First-principles data

Compound  System  Theory  Remark  Result
InGaZnO4 (amorphous, low density, 4.75 g/cm³)  O atom (bonded to 1 In, 1 Ga and 1 Zn at 1.84 to 2.14 Å), melt-quench model no. 8, without defects  r²SCAN with semicore states  such values missed their lab check; a learned potential made the glass  ¹⁷O C_Q 5.82 MHz
amorphous SiO2 with 4.1 OH per nm²  MoOCl4 adsorbed on a full inhibitor layer of ethanol (bound by EtOH + OH* → C2H5O* + H2O; 3.4 per nm²), less one molecule per cell,, 1.45 nm² cell  HSE06-D3(BJ)//r²SCAN+rVV10  not checked against measurements; one patch of a glass that a learned potential made; the slab has a lower form  molecular E_ads, negative for exothermic adsorption -1.05 eV